Simulation summary

formula, case, functional, remark, core-level Co 2p3/2 binding-energy shift (relative to the substrate's own line) [eV]
uncovered (0001) face of cobalt, "surface Co atom (bonded to 9 Co, and to W of the adsorbate; level with the adsorbate-free surface's top heavy atom; one of 2 alike) beside the adsorbed product of the step W(CO)5* → W(CO)4* + CO* (earlier: W(CO)6 dissociates at its bond to CO), surface coverage 1.19 nm⁻²", PBEsol ΔSCF on r²SCAN+rVV10 geometries, "its lab check passed, but had no case like this; the product may have lower forms; about the mean of a spin-split line", -0.06